Calculated properties

With r2SCAN, we obtain for ordered K0.5Li0.5F (P4/nmm, tetragonal) an atomic volume of 13.1 Å^3/atom. Calculations on ScCu2Zn (P63/mmc) with r2SCAN yield an avg. Bader charge (Sc) of 1.59 e, an avg. Bader charge (Cu) of -0.74 e and an avg. Bader charge (Zn) of -0.12 e. Calculations on silver tellurite (Ag2TeO3) (C2/m, monoclinic) with r2SCAN+rVV10 yield a CBM effective mass of 1.00 m₀. With r2SCAN, we obtain for LiCrZrS4 (Imma, orthorhombic) an electric field gradient (EFG) V_zz at lithium nuclei of -0.059 ×10²¹ V/m², an electric field gradient asymmetry η at the lithium nucleus of 0.54, a magnitude of C_Q(Li) of 0.057 MHz, a highest-frequency Li NQR line of 0.030 MHz, an electric field gradient (EFG) V_zz at chromium nuclei of -1.24 ×10²¹ V/m² and an electric field gradient asymmetry η at the chromium nucleus of 0.75. Calculations on SrY5 (Amm2, orthorhombic) with r2SCAN yield an electric field gradient (EFG) V_zz at strontium nuclei of -2.93 ×10²¹ V/m², an electric field gradient asymmetry η at the strontium nucleus of 0.94, a magnitude of C_Q(Sr) of 21.6 MHz and a highest-frequency Sr NQR line of 3.33 MHz. Calculations on MgCdZn2S4 (I-42m) with r2SCAN yield a dE_g/dP of 57.1 meV/GPa, a calculated V(dE_g/dV) of -3.90 eV, a calculated direct-gap volume deformation potential a_V of -3.90 eV and a bulk modulus of 68.3 GPa. Calculations on Ti6Co2Ni (Fmmm, orthorhombic) with r2SCAN yield a density of states at the Fermi level of 0.71 per eV per atom. Calculations on Y4PTe3 (Cmmm, orthorhombic) with r2SCAN+rVV10 yield a G of 41.1 GPa, a Young's modulus (Y) of 103 GPa, a Poisson's ratio of 0.26, a ρ of 5.81 g/cm^3, a bulk modulus of 70.3 GPa and an elastic anisotropy (universal index) of 1.1. Calculations on Zr2Ni6Al (P-3m1) with r2SCAN yield an ε_2^inter(3 eV) of 16 and an ε_2^inter(5 eV) of 7.6. Calculations on cesium trichlorocuprate(II) (CsCuCl3) (C2/m, monoclinic) with HSE06 yield a calculated electronic band gap of 2.44 eV. As measured, CsCuCl3 (hexagonal, P6122) has an optical gap of 2.2 eV (film, 298 K, direct, UV-Vis Tauc plot). With r2SCAN+rVV10, we obtain for ordered Mg0.5Hg0.5I (R-3m, rhombohedral) an energy separation between the two highest valence bands of 1.53 eV. Calculations on Ba5Zn2(BO3)4F2 (C2/c) with HSE06 yield a calculated minimum direct band gap of 5.55 eV and a calculated band gap with SOC of 5.49 eV. Calculations on Y6SbP3S2 (C2/m) with r2SCAN yield a Re ε_r at 633 nm wavelength of 5.6 and an optical dielectric constant (imaginary part, 633 nm) of 4.4. Calculations on Fr2LiMoF6 (Fm-3m, cubic) with r2SCAN+U yield a density-of-states mass of conduction electrons of 4.1 m₀, an effective density of states in the conduction band at 300 K of 2.1e+20 per cm³, an energy separation to the next conduction band of the same spin of 0.00 eV, an E_CBM(opposite spin) − E_CBM of 0.07 eV, a hole effective mass of 19 m₀ and a m*_DOS,h of 24 m₀. Calculations on Na2CmF6 (P-3) with r2SCAN yield a calculated minimum direct band gap of 0.32 eV. With r2SCAN, we obtain for Li5Ca7Sn11 (Cmcm) a worst-axis ρ_0λ of 439 ×10⁻¹⁶ Ω m².